Computed values

compound; space group; case; measured; theory; remark; formation energy [eV per atom]
uranium rhenium carbide UReC2; Pnma; -; -; r2SCAN; -; -0.3
C14H6Ag2N2NiO10; P-1; -; -; r2SCAN+rVV10; -; -0.4
VxTi1−xO2 (x = 0.25); Pnma; random alloy; -; r2SCAN+U; -; -3.0
PbxCd1−xTe (x = 0.629); Fm-3m; random alloy; -; r2SCAN+rVV10; The semilocal gap was 0.11 eV narrower at other k-points than at the end members' valleys, so the gap is too wide by about that; -0.4
ordered Sn0.5Ge0.5S; P21/m; -; -; r2SCAN+rVV10; -; -0.4
MnP-type NiSi; Pnma; -; formation enthalpy = -20.5 kcal/mol (298 K, listed as formation energy); r2SCAN; -; -0.5
LuVxFe1−xO3 (x = 0.25); Pnma; random alloy; -; r2SCAN+U; -; -2.9
Sr0.75Ba0.25NbO3; Pm-3m; random alloy; -; r2SCAN; -; -3.1
Cu2HgGe0.867Sn0.133S4; I-42m; random alloy; -; r2SCAN; -; -0.4
silver protactinium chloride AgPaCl6; C2/m; -; -; r2SCAN+rVV10; -; -1.8
GexSn1−xTe (x = 0.244); Fm-3m; random alloy; -; r2SCAN+rVV10; The cell didn't keep the structure that is given, since the atoms of one kind of site moved 0.12 Å together, so its values are those of a distorted form; -0.2
InxGa1−xSe (x = 0.5); P-6m2; random alloy; -; r2SCAN+rVV10; -; -0.7
K2NiF4-type FeSr2O4; -; -; -; r2SCAN+U; -; -2.5
Cu2CdSnTeS3; I-42m; random alloy; -; r2SCAN+rVV10; -; -0.4
thallium silver telluride Tl7Ag36Te22; Fm-3m; -; -; r2SCAN+rVV10; -; -0.1
Ta4SiTe4; Pbam; -; -; r2SCAN+rVV10; -; -0.6